DFT (PBEsol) run on Cd3ZnTe4 (space group Pm) finished: electron band mass = 0.07 m_0
DFT (PBEsol) run on Al2AsSb (space group P3m1) finished: electron band mass = 0.10 m_0
SCAN+rVV10 run on KTlPdClBr3 (space group No. 6) finished: electron band mass = 0.75 m_0
DFT (LDA) run on SrCa2Zr3N6 (space group No. 12) (remark: doubtful) finished: electron band mass = 0.24 m_0
DFT (PBEsol) run on CsLiHfBr4Cl2 (space group No. 5) (remark: doubtful) finished: electron band mass = 2.53 m_0
DFT (r2SCAN) run on RbCdSbBr5Cl (space group No. 1) finished: electron band mass = 1.15 m_0
r2SCAN+D3(BJ)-ATM run on Mg2ZnCdTi2O8 (space group No. 44) finished: electron band mass = 0.95 m_0
vdW-DF-cx run on CsSrCO3F (space group No. 187) finished: electron band mass = 0.50 m_0
DFT (PBEsol) run on BeZnCdTe3 (space group No. 9) finished: electron band mass = 0.12 m_0
DFT (LDA) run on Zn2OS (space group No. 122) finished: electron band mass = 0.15 m_0
N12-SX run on Na2ZnSnS4 (space group I-42m) finished: electron band mass = 0.29 m_0
mTASK run on BeZn3S4 (space group P-43m) finished: electron band mass = 0.40 m_0
DFT (r2SCAN) run on CsLi2BiBr6 (space group No. 148) finished: electron band mass = 0.87 m_0
HLE17 run on SrBaSi (space group No. 131) (remark: doubtful) finished: electron band mass = 0.88 m_0
DFT (r2SCAN) run on Sr6As3I2Cl (space group No. 12) (remark: doubtful) finished: electron band mass = 0.44 m_0
AK13 run on Cd2Mg4SOTe4 (space group No. 5) finished: electron band mass = 0.33 m_0